{"compound": "Fe2Pt", "space_group": "I4/mmm", "system": "(110) slab", "method": "r2SCAN meta-GGA", "γ_surf [J m⁻²]": 2.0}